Calculated properties

Task: estimate the DFT (r2SCAN) result for SmCo2B2 in C2/c (remark: 4f moments left out).
Answer: net magnetic moment μ 0.00 μ_B/atom

Q: What does DFT (r2SCAN) give for CsPt2P2 in I4/mmm?
A: The net magnetic moment μ is 0.00 μ_B/atom.

Task: estimate the DFT (r2SCAN) result for Zr4Cu7Al4 in P-43m.
Answer: net magnetic moment μ 0.00 μ_B/atom

Q: What does DFT (PBE) give for BaAuSn3 in I4mm?
A: The net magnetic moment μ is 0.00 μ_B/atom.